DFT results

HSE predicts that a Cl substitutional (ClC) in diamond (C) (charge -1, spin 1, about C2v symmetry, nucleus: Cl with 4 C at 1.73 to 2.08 Å, part of the defect, 2.08 Å from the atom with the most spin) (remark: the isotropic part lacks core polarization; in a test radical the isotropic part was over 25% off the all-electron value) has a ³⁵Cl isotropic HFCC of 260 MHz and an axial part b of the chlorine-35 hyperfine interaction (where A∥ = a + 2b) of -17.5 MHz.